First-principles data

| crystal | space group | method | remark | formation energy [eV per atom] |
|---|---|---|---|---|
| TaVO₅ | Cmcm, orthorhombic | r2SCAN | - | -2.65 |
| Zr₂CS₂ | I4/mmm, tetragonal | r2SCAN+rVV10 | - | -1.08 |
| Li₄Nd₆Mn₁₂Pd | Im-3m, cubic | PBE | - | 0.27 |
| SrCa₆Ge | P4/mmm, tetragonal | PBE | doubtful: it includes the strain energy of another functional's geometry | -0.07 |
| Ni₂CN | P4/mmm, tetragonal | vdW-DF-C09 | - | 0.60 |
| ScGaN2 | I41/amd | MACE-MPA-0 (machine-learned potential) | - | -0.96 |
| Li₆BiAs | P4/mmm, tetragonal | MACE-MPA-0 (machine-learned potential) | - | -0.59 |
| Sc₂InN₃ | C2/m, monoclinic | PET-OMat-S (machine-learned potential) | - | -1.20 |